Calculated properties

monoclinic hafnium(IV) oxide (HfO₂) (P2₁/c, no. 14), (-111) cleavage through a layer of interstitial H, baddeleyite structure, axes a < b < c, β = 100°, 4.57 H per nm² or 2 per primitive cell of the plane, neutral cell, cut between atomic planes 0.67 Å apart, with O outermost on both sides by r²SCAN+rVV10 on r²SCAN geometries (remark: not checked against measurements) → change in the rigid work of separation per H atom (from the pure crystal's) -0.43 eV, peak traction (in rigid separation, estimated at r2SCAN's peak opening) 27.2 GPa, relative change in the peak traction (from the pure crystal's, estimated at r2SCAN's peak opening) -10.1 %